iPrOH adsorbed on bare Mo(110), adsorbed as the whole molecule, 0.89 per square nanometre; vdW-DF2; d_min(O_ads-Mo_surf) 2.48 angstrom
CF3COOH on bare beta-Mo2N(001), adsorbed as the whole molecule, 0.69 per square nanometre; vdW-DF2 (remark: the surface is metastable, as it has a lower form); d_min(O_ads-Mo_surf) 2.10 angstrom